Within r2SCAN, Hf₂MgN₃ [Pnma, orthorhombic] is found to have a transport spin polarisation P_t (negative for minority spin) of 0.00 %, a ħω_p (minimum over directions) of 4.07 eV, a maximum plasma frequency over all directions of 6.11 eV, a resistivity–MFP product of 17.6 10⁻¹⁶ Ω m², a minimum ρλ over the transport axes of 12.0 10⁻¹⁶ Ω m² and a resistivity–mean free path product along the least favorable axis of 23.9 10⁻¹⁶ Ω m².
Al₂SnTi₅ [I4/mmm, tetragonal] was studied in r2SCAN, where its transport spin polarisation P_t (negative for minority spin) equals 0.00 %, its ħω_p (minimum over directions) equals 2.08 eV, its maximum plasma frequency over all directions equals 2.89 eV, its resistivity–MFP product equals 19.1 10⁻¹⁶ Ω m², its minimum ρλ over the transport axes equals 16.2 10⁻¹⁶ Ω m² and its resistivity–mean free path product along the least favorable axis equals 29.4 10⁻¹⁶ Ω m².
Within r2SCAN, AuPd₄ [I4/m, tetragonal] is found to have a transport spin polarisation P_t (negative for minority spin) of 19 %, a ħω_p (minimum over directions) of 5.07 eV, a maximum plasma frequency over all directions of 5.17 eV, a resistivity–MFP product of 9.6 10⁻¹⁶ Ω m², a minimum ρλ over the transport axes of 9.1 10⁻¹⁶ Ω m² and a resistivity–mean free path product along the least favorable axis of 9.8 10⁻¹⁶ Ω m².
As₄O₁₂Sr₃ [Im3̄m, cubic] was studied in r2SCAN, where its transport spin polarisation P_t (negative for minority spin) equals 0.00 %, its ħω_p (minimum over directions) equals 3.63 eV, its maximum plasma frequency over all directions equals 3.63 eV, its resistivity–MFP product equals 36.0 10⁻¹⁶ Ω m², its minimum ρλ over the transport axes equals 36.0 10⁻¹⁶ Ω m² and its resistivity–mean free path product along the least favorable axis equals 36.0 10⁻¹⁶ Ω m².
Within r2SCAN, B₂CrMo₂ [P4/mbm, tetragonal] is found to have a transport spin polarisation P_t (negative for minority spin) of 0.00 %, a ħω_p (minimum over directions) of 2.58 eV, a maximum plasma frequency over all directions of 3.26 eV, a resistivity–MFP product of 16.7 10⁻¹⁶ Ω m², a minimum ρλ over the transport axes of 15.7 10⁻¹⁶ Ω m² and a resistivity–mean free path product along the least favorable axis of 19.0 10⁻¹⁶ Ω m².
AlCu₅Pt₄ [P1̄, triclinic] was studied in r2SCAN, where its transport spin polarisation P_t (negative for minority spin) equals 0.00 %, its ħω_p (minimum over directions) equals 5.20 eV, its maximum plasma frequency over all directions equals 6.38 eV, its resistivity–MFP product equals 11.3 10⁻¹⁶ Ω m², its minimum ρλ over the transport axes equals 9.6 10⁻¹⁶ Ω m² and its resistivity–mean free path product along the least favorable axis equals 13.0 10⁻¹⁶ Ω m².
As₂CsRh₂ [I4/mmm, tetragonal] was studied in r²SCAN+rVV10, where its transport spin polarisation P_t (negative for minority spin) equals 0.00 %, its square root of the Fermi-surface average of v_F² equals 5.98 10⁵ m/s, its ħω_p (minimum over directions) equals 1.45 eV, its resistivity–MFP product equals 27.0 10⁻¹⁶ Ω m², its minimum ρλ over the transport axes equals 19.3 10⁻¹⁶ Ω m² and its resistivity–mean free path product along the least favorable axis equals 137.1 10⁻¹⁶ Ω m².
Sc4Ni3Ga [Im-3m] was studied in r2SCAN, where its transport spin polarisation P_t (negative for minority spin) equals 0.00 %, its ħω_p (minimum over directions) equals 4.80 eV, its maximum plasma frequency over all directions equals 4.80 eV, its resistivity–MFP product equals 10.6 10⁻¹⁶ Ω m², its minimum ρλ over the transport axes equals 10.6 10⁻¹⁶ Ω m² and its resistivity–mean free path product along the least favorable axis equals 10.6 10⁻¹⁶ Ω m².
K3SrNb4O12 [Im-3m] was studied in r2SCAN, where its transport spin polarisation P_t (negative for minority spin) equals 0.00 %, its ħω_p (minimum over directions) equals 2.94 eV, its maximum plasma frequency over all directions equals 2.94 eV, its resistivity–MFP product equals 30.2 10⁻¹⁶ Ω m², its minimum ρλ over the transport axes equals 30.2 10⁻¹⁶ Ω m² and its resistivity–mean free path product along the least favorable axis equals 30.2 10⁻¹⁶ Ω m².
AlBr₆Cs₂Hg [Fm3̄m, cubic] was studied in r²SCAN+rVV10, where its transport spin polarisation P_t (negative for minority spin) equals 0.00 %, its square root of the Fermi-surface average of v_F² equals 5.60 10⁵ m/s, its ħω_p (minimum over directions) equals 2.06 eV, its resistivity–MFP product equals 66.1 10⁻¹⁶ Ω m², its minimum ρλ over the transport axes equals 66.1 10⁻¹⁶ Ω m² and its resistivity–mean free path product along the least favorable axis equals 66.1 10⁻¹⁶ Ω m².
C₄CoSc₃ [Immm, orthorhombic] was studied in r2SCAN, where its transport spin polarisation P_t (negative for minority spin) equals 0.00 %, its ħω_p (minimum over directions) equals 1.29 eV, its maximum plasma frequency over all directions equals 2.64 eV, its resistivity–MFP product equals 30.6 10⁻¹⁶ Ω m², its minimum ρλ over the transport axes equals 20.2 10⁻¹⁶ Ω m² and its resistivity–mean free path product along the least favorable axis equals 74.3 10⁻¹⁶ Ω m².
PtSrZn₄ [P6̄m2, hexagonal] was studied in r2SCAN, where its transport spin polarisation P_t (negative for minority spin) equals 0.00 %, its ħω_p (minimum over directions) equals 4.75 eV, its maximum plasma frequency over all directions equals 6.96 eV, its resistivity–MFP product equals 11.7 10⁻¹⁶ Ω m², its minimum ρλ over the transport axes equals 8.0 10⁻¹⁶ Ω m² and its resistivity–mean free path product along the least favorable axis equals 15.4 10⁻¹⁶ Ω m².